According to vdW-DF-C09, rhombohedral AgPt₄ (R-3m, rhombohedral) has an electronic density of states near the Fermi level (within about 0.2 eV) of 1.392 states/eV per atom. At the r2SCAN meta-GGA level, an arsenic-for-germanium substitution (site 1 of 3) in orthorhombic RhNi₃La₂Ge₄ (C222, orthorhombic) (site fraction 1/12) shows an a of 5.946 angstrom, a length of lattice vector b of 5.971 angstrom, a unit-cell edge length c of 9.811 angstrom, an average bond length at the dopant site (4 nearest neighbors) of 2.397 angstrom and a per-atom volume change ΔV/V0 of 0.095 %. According to r2SCAN meta-GGA, the (110) surface of Ba2Zr3O8 (C2/m) (17.2 Å film) has a surface formation energy of 0.89 J/m2. According to DFT (PBEsol), the (10-10) surface of Mg3IrGa3Ge2 (P-62m) (17.7 Å film) has an electronic density of states near the Fermi level (within about 0.2 eV) of 0.358 states/eV per atom. At the DFT (PBEsol) level, the tetragonal ScSbSe(110) surface (P4/nmm, tetragonal) (film 10.7 angstroms in thickness) shows a calculated band gap Eg of 0.00 eV. At the HSE06+D3(BJ) level, a neutral vacancy on the selenium sublattice (site 8 of 8) in trigonal ordered PtSe₁.₆Te₀.₄ (P3m1, trigonal) (simulation box of 45 atoms) shows an electronic density of states near the Fermi level (within about 0.4 eV) of 0.207 states/eV per atom. According to r2SCAN meta-GGA, the cubic GaCoGe(110) surface (F-43m, cubic) (film 7.9 angstroms in thickness) has a mean nearest-neighbor separation of 2.382 angstrom, a vertical distance between the film's topmost and bottommost nuclei of 5.914 angstrom and a minimum interatomic distance of 2.366 angstrom. According to r²SCAN+SOC, the trigonal Zn₂MgSrGe₂(11-20) surface (P-3m1, trigonal) (film 4.3 angstroms in thickness) has a WF of 3.92 eV.